Calculated properties

r2SCAN+rVV10 predicts that initially bare 4H-SiC(11-20), after adsorbing 7.5 HCl per nm² (1.07 nm² cell) has a mean QTAIM (Bader) atomic charge of added Cl bonded to 1 Si of -0.78 e and an average Cl–Si distance for added Cl with 1 bonded Si neighbours of 2.070 angstrom.

r2SCAN+rVV10 predicts that GaN(10-10), with one F on each top Ga and one H on each top N, after replacing 2.0 N per nm² by 3 F each (0.99 nm² cell) (remark: a rebuilt layer, which a real surface needn't reach) has a mean QTAIM (Bader) atomic charge of added F bonded to 2 Ga of -0.77 e and an average F–Ga distance for added F with 2 bonded Ga neighbours of 1.953 angstrom.

r2SCAN+rVV10 predicts that clean Si0.5Ge0.5(100)-p(2×2) with asymmetric dimers after uptake of 6.5 HF/nm² (1.23 nm² slab cell) (remark: a rebuilt layer, which a real surface needn't reach; one random arrangement of the alloy) has a mean QTAIM (Bader) atomic charge of added H bonded to 1 Si of -0.66 e and an average H–Si distance for added H with 1 bonded Si neighbours of 1.486 angstrom.

r2SCAN+rVV10 gives initially bare α-MoO3(010), after adsorbing 5.4 HCl per nm² (1.29 nm² cell) (remark: a rebuilt layer, which a real surface needn't reach; the slab may be too thin) a mean QTAIM (Bader) atomic charge of added H bonded to 1 O of 0.66 e and an average H–O distance for added H with 1 bonded O neighbours of 1.004 angstrom.

r2SCAN+rVV10 predicts that Cl-substituted anatase TiO2(001), with 3.1 O/nm² of the initially bare surface replaced by 2 Cl per O (1.28 nm² slab cell) (remark: a rebuilt layer, which a real surface needn't reach; the starting surface has a lower form) has a mean QTAIM (Bader) atomic charge of added Cl bonded to 1 Ti of -0.55 e and an average Cl–Ti distance for added Cl with 1 bonded Ti neighbours of 2.236 angstrom.

r2SCAN+rVV10 gives initially bare m-WO3(001) after adsorption of 0.9 HF/nm² (1.08 nm² slab cell) a mean Bader net atomic charge of added fluorine atoms bonded to 1 hydrogen and 1 tungsten of -0.75 e, a mean F–W distance for added F bonded to 1 H and 1 W of 2.326 angstrom and a mean F–H interatomic distance for added F bonded to 1 H and 1 W of 0.987 angstrom.

r2SCAN+rVV10 predicts that Au(111) slab, initially bare, with F surface coverage of 27.5 atoms per square nanometre (0.87 nm² slab cell) (remark: a rebuilt layer, which a real surface needn't reach) has a mean QTAIM (Bader) atomic charge of added F bonded to 2 Au of -0.58 e and an average F–Au distance for added F with 2 bonded Au neighbours of 2.124 angstrom.

r2SCAN+rVV10 predicts that a reorganized amorphous SiO2 surface with free OH sites after HCl adsorption to a coverage of 1.4 nm⁻² (1.45 nm² slab cell) (remark: a rebuilt layer, which a real surface needn't reach; one patch of a glass that a learned potential made) has a mean QTAIM (Bader) atomic charge of added Cl bonded to 1 Si of -0.78 e and an average Cl–Si distance for added Cl with 1 bonded Si neighbours of 2.019 angstrom.